{"formula": "Cs2Tl3Cl5", "sg": "C2/m", "case": "(100) surface, 20.0 Å film", "xc": "HISS", "ionization potential [eV]": 6.1}
{"formula": "(11-20) Co4ZnGa3 surface", "sg": "#166", "case": "slab thickness = 10.0 Å", "xc": "DFT (PBEsol)", "calculated band gap [eV]": 0.0}
{"formula": "ZrCd", "sg": "P4/nmm", "xc": "HISS", "density of states within about 0.2 eV of the Fermi level [states/eV per atom]": 0.584, "mean Fermi velocity [10⁵ m/s]": 4.704}
{"formula": "LiCl", "sg": "F-43m", "case": "(110) surface, 7.7 Å film", "xc": "HSE06 hybrid DFT", "calculated band gap [eV]": 7.2, "experiment": "bulk LiCl (NaCl structure, Fm-3m): band gap 9.4 eV"}